[r2SCAN+rVV10] clean AlN(11-20) surface, reaction AlCH3(g) → AlCH3* (adsorption of a growth species), 1.07 nm² cell (remark: charges from the smooth valence density): Bader charge of the adsorbed Al atom = 0.92 e, Bader charge of the adsorbed C atom = -1.00 e